Computed values

the LaBiAl2O6 (100) surface in I-42m, No. 121 (8.1 Å film) was studied in PET-MAD-S 1.6 (machine-learned potential), where its E_surf equals 1.43 J/m².
Within SevenNet-0 (machine-learned potential), the Li2IrGa (110) surface in F-43m, No. 216 (8.4 Å film) is found to have an E_surf of 0.82 J/m².
the ZrTiSi2 (100) surface in Pmn2_1, No. 31 (5.6 Å film) was studied in DFT-PBEsol, where its E_surf equals 2.07 J/m².
the Ga3PAs2 (010) surface in Imm2, No. 44 (12.0 Å film) was studied in PET-OMat-S+D3(BJ) (machine-learned potential), where its E_surf equals 0.83 J/m².
the rock salt sodium hydride (001) surface (21.6 Å film) was studied in DFT-PBE, where its E_surf equals 0.20 J/m².
the YCo2Ge2 (100) surface in I4/mmm, No. 139 (7.8 Å film) was studied in MACE-MPA-0 (machine-learned potential), where its E_surf equals 1.68 J/m².
the MnFeAl2 (110) surface in P4/mmm, No. 123 (6.1 Å film) was studied in MACE-MPA-0 (machine-learned potential), where its E_surf equals 1.78 J/m².
Within DFT-PBE, the corundum-type titanium(III) oxide (0001) surface in R-3c, No. 167 (4.7 Å film) is found to have an E_surf of 1.05 J/m².
the RuSeTe (100) surface in Pmn2_1, No. 31 (5.9 Å film) was studied in DFT-r2SCAN (remark: doubtful: it includes the strain energy of another functional's geometry), where its E_surf equals 1.23 J/m².
the Si3CGe2 (11-20) surface in P3m1, No. 156 (3.6 Å film) was studied in DFT (LDA) (remark: doubtful: it includes the strain energy of another functional's geometry), where its E_surf equals 0.67 J/m².
Within RPBE, the Ir2Cu (101) surface in I4/mcm, No. 140 (3.5 Å film) (remark: doubtful: it includes the strain energy of another functional's geometry) is found to have an E_surf of 0.97 J/m².
Within DFT-PBEsol, the NbWTi2O8 (001) surface in Immm, No. 71 (6.8 Å film) is found to have an E_surf of 0.80 J/m².
Within DFT-PBEsol, the CuInSeS (010) surface in Cc, No. 9 (11.9 Å film) is found to have an E_surf of 0.44 J/m².
the LuThAl6 (11-20) surface in P-6m2, No. 187 (6.3 Å film) was studied in r²SCAN+D3(BJ)-ATM, where its E_surf equals 1.60 J/m².
Within AM05, the AgInGe2O6 (11-20) surface in R-3, No. 148 (7.8 Å film) (remark: doubtful: it includes the strain energy of another functional's geometry) is found to have an E_surf of 0.61 J/m².
the Mg5ZnO6 (010) surface in Cmmm, No. 65 (12.7 Å film) was studied in LAK (remark: doubtful: it includes the strain energy of another functional's geometry), where its E_surf equals 1.04 J/m².
Within PET-OMat-S (machine-learned potential), the (11-20) surface of In5P4As in R3m (4.2 Å film) is found to have an E_surf of 0.44 J/m².
the NiCuAl (110) surface in I4mm, No. 107 (12.3 Å film) was studied in DFT-PBEsol, where its E_surf equals 1.65 J/m².
Within revPBE, the Cu4Zn (110) surface in I4/m, No. 87 (4.1 Å film) (remark: doubtful: it includes the strain energy of another functional's geometry) is found to have an E_surf of 1.85 J/m².
A (010)-oriented surface of BaSe2 (barium diselenide) in C2/c, No. 15 (12.0 Å film) was studied in SevenNet-0 (machine-learned potential) (remark: doubtful), where its E_surf equals 0.46 J/m².
the YPtCd (110) surface in I4mm, No. 107 (10.3 Å film) was studied in PET-OMat-S (machine-learned potential), where its E_surf equals 0.80 J/m².
Within MACE-MPA-0 (machine-learned potential), the (001) surface of orthorhombic Ag2SO4 in Fddd (15.3 Å film) is found to have an E_surf of 0.28 J/m².
Within DFT-r2SCAN, the Ge2STe (010) surface in Cm, No. 8 (6.0 Å film) (remark: doubtful: it includes the strain energy of another functional's geometry) is found to have an E_surf of 0.32 J/m².
Within PET-OMAD-S (machine-learned potential), the (100) surface of NbIrSi in Pnma (9.6 Å film) is found to have an E_surf of 3.32 J/m².
The (0001) surface of AuAg3 in P63/mmc (4.7 Å film) was studied in DFT-PBEsol, where its E_surf equals 0.97 J/m².
Within WC, the SnGeO4 (100) surface in Cmmm, No. 65 (9.7 Å film) is found to have an E_surf of 1.24 J/m².
Within DFT-PBE, the W2Mo (010) surface in Fmmm, No. 69 (4.5 Å film) is found to have an E_surf of 2.96 J/m².
Within PET-OMAD-S+D3(BJ) (machine-learned potential), the Al5P3As2 (11-20) surface in R3m, No. 160 (7.9 Å film) is found to have an E_surf of 1.17 J/m².
the Cd2SSe (11-20) surface in R3m, No. 160 (4.2 Å film) was studied in AM05, where its E_surf equals 0.28 J/m².
Within DFT-PBEsol, the MgAlB4 (100) surface in Immm, No. 71 (6.1 Å film) is found to have an E_surf of 2.72 J/m².
the CdZnSSe (11-20) surface in P3m1, No. 156 (6.2 Å film) was studied in revPBE (remark: doubtful: it includes the strain energy of another functional's geometry), where its E_surf equals 0.23 J/m².
Within PET-OMat-S (machine-learned potential), the (010) surface of GeSi2N4 in P21/m (6.0 Å film) is found to have an E_surf of 2.33 J/m².